DFT results

the first transition state in the aqueous cleavage of the Al-N bond of AlCl2(H2O)-NHAl(OH)2(H2O) (a cluster model of AlN) by F⁻, 3 further explicit waters, etchant at 1 mol/L, a path on which the metal first binds the new group; at this point: Al-F forms and 2 H transfers by ωB97M-V/SMD//B3LYP-D4 → bond order (Wiberg) of the Al–N linkage to the departing fragment 0.47, partial charge on the central Al from IAO population analysis 1.21 e, leaving-nitrogen IAO charge -1.06 e, WBI(Al–F, forming) 0.14